DFT results

* α-aluminum oxide, Mg on the Al site (Mg_Al), charge 0, spin 1/2, about C1 symmetry, nucleus: Al with 6 O at 1.83 to 2.05 Å, 2.05 Å from the atom with the most spin: DD-PBE0 on HSE06 geometries (remark: the isotropic part lacks core polarization) a_iso(²⁷Al) -9.17 MHz, ²⁷Al dipolar hyperfine coupling b (A∥ = a_iso + 2b) 0.93 MHz